Computed values

Hf2Ti2As in P-3m1, #164 by HSEsol → calculated band gap 0.00 eV
W2Ti2Ge3Si5 in P4mm by HSE06 → density of states within about 0.4 eV of the Fermi level 0.267 states/eV per atom